DFT results

Formula & System & Theory & Remark & O K-edge NEXAFS peak position (5th of 5) [eV] \\
\hline
amorphous In-Ga-Zn oxide (In:Ga:Zn = 2:3:1) & O atom (neighbours In at 2.09 Å (which has 5 O), In at 2.09 Å (5 O), Ga at 2.09 Å (6 O)), defect-free, quenched sample 4, 1 eV broadening, energy scale calibrated to ZnO's measured peak & r²SCAN with a full core hole & such values missed their lab check; a learned potential made the glass & 545.5 \\
amorphous In-Ga-Zn oxide (In:Ga:Zn = 4:2:3) & O atom (neighbours Zn at 1.95 Å (which has 4 O), Ga at 1.97 Å (5 O), In at 2.07 Å (5 O)), defect-free, quenched sample 6, 1 eV broadening, energy scale calibrated to ZnO's measured peak & LAK with a full core hole on r²SCAN geometries & such values missed their lab check; a learned potential made the glass & 546.6 \\